Simulation summary

C6H10Cl6N4Sn [P21/c] was studied in r2SCAN+rVV10, where its energy spacing of the two uppermost valence bands equals 0.00 eV.
Within r2SCAN+rVV10, FrSm2CuS4 [Cmcm] is found to have an energy spacing of the two uppermost valence bands of 0.00 eV.
C19H14FNO2 [P-1] was studied in r2SCAN+rVV10, where its energy spacing of the two uppermost valence bands equals 0.04 eV.
Within r2SCAN, SrZn2N2 [P-3m1] is found to have an energy spacing of the two uppermost valence bands of 0.00 eV.
Sb2O2Se [I4/mmm] was studied in r2SCAN, where its energy spacing of the two uppermost valence bands equals 0.43 eV.
Within r2SCAN+rVV10, RbTl2LaCl6 [R3] is found to have an energy spacing of the two uppermost valence bands of 0.18 eV.
CsBr2F [P4/mmm] was studied in r2SCAN+rVV10, where its energy spacing of the two uppermost valence bands equals 0.00 eV.
Within r2SCAN+rVV10, Cs2KBi [P63/mmc] is found to have an energy spacing of the two uppermost valence bands of 0.00 eV.
Within r2SCAN+rVV10, BaIn2Te4 [P4/nbm] is found to have an energy spacing of the two uppermost valence bands of 0.00 eV.
Ba2LaPaS6 [P21/c] was studied in r2SCAN+rVV10, where its energy spacing of the two uppermost valence bands equals 0.00 eV.
K3Cd2ZnF9 [P-3m1] was studied in r2SCAN, where its energy spacing of the two uppermost valence bands equals 0.00 eV.
Within r2SCAN, Sr3MgSb2O9 [P-3m1] is found to have an energy spacing of the two uppermost valence bands of 0.00 eV.